Calculated properties

## Pd₄Zn in R-3m, (01-15) surface plane
r²SCAN results
vacuum work function: 5.01 eV

## ZrGe in P213, (100) surface
r²SCAN results
vacuum work function: 4.37 eV

## Nb₅Ni₄P₄ in I4/m, (1 1 0) surface plane, without spin polarization
r²SCAN results
vacuum work function: 4.12 eV

## Mn₂Al₂As in C2/m, (2 0 1) surface plane
r²SCAN results
vacuum work function: 4.10 eV

## Sb₃Te₂ in R-3m, (01-12) surface plane
r²SCAN results
vacuum work function: 4.27 eV

## Nb5Si3 in P63/mcm, (11-22) surface
GGA-PBEsol results
vacuum work function: 4.20 eV

## BaPd2Au3 in P6/mmm, (21-31) surface
r²SCAN results
vacuum work function: 4.03 eV

## L12 YTl₃, (2 1 1) surface plane
r²SCAN results
vacuum work function: 3.70 eV

## Fe₅Ni₂ in I4/mmm, (1 0 5) surface plane
r²SCAN results
vacuum work function: 4.47 eV

## T′-La₂CuO₄, (1 0 1) surface plane
r²SCAN results
vacuum work function: 4.97 eV

## Ti₂W in P-3m1, (20-21) surface plane
r²SCAN results
vacuum work function: 3.51 eV

## Th₃Ge₂ in P4/mbm, (3 1 0) surface plane
r²SCAN results
vacuum work function: 3.26 eV